Q: What does r2SCAN + harmonic transition-state theory give for phosphorus hopping between interstitial positions in Ti2N [P42/mnm] (P on the N site with that atom kicked out in the ground state, along the fastest diffusion direction, [001]) (remark: not checked against measurements; the lowest interstitial has a host atom off its site, which may take a high barrier to reach; in the undisturbed crystal it would dissolve less, bind to vacancies more strongly and perhaps move faster; one saddle of the network is mostly a move of host atoms, with an assumed prefactor; a lower path may have been missed; reaching this path from the most stable site may cost more)?
A: The log10 of the diffusion coefficient in m²/s at 100 °C is -17.3, the log10 of the diffusion coefficient in m²/s at 400 °C is -13.1, the log10 of the diffusion coefficient in m²/s at 800 °C is -11.1, the Arrhenius activation energy E_a of diffusion at 400 °C is 0.70 eV and the base-10 logarithm of the Arrhenius prefactor for diffusion in m²/s at 400 °C is -7.8.